Computed values

At the DFT-r2SCAN level, Sc$_{4}$Ni$_{3}$Ge$_{4}$ (C2/m) shows a mean atomic volume of 16.1 A^3/atom. At the DFT-r2SCAN level, NaSiO(AsO4) (C2/c) shows a ΔE$_{f}$ of -2.07 eV per atom.